When Lu2TaNbO8 in C2 is calculated with r²SCAN, the conduction-band effective mass is 3.26 m₀.
When LiAg3Cl4 in P-43m is calculated with PBE, the formation energy from the elements is -0.82 eV per atom.
We ran LDA on RhNiCuAl3 in Amm2 and found that its density of states N(E) averaged over approximately EF ± 0.2 eV is 0.323 states/eV per atom.
We ran PBEsol on ZrNiSn in F-43m (on the lattice of ZrPtSn) and found that its avg. NN distance rNN is 2.744 Å and its average distance from the Ni site to its 8 nearest neighbors is 2.744 Å.